NiN₈H₁₂O₆ (P3̄c1) by r2SCAN+rVV10 -> bulk modulus 43 GPa
Zr₃CN₂ (C2/c) by r2SCAN meta-GGA -> bulk modulus 251 GPa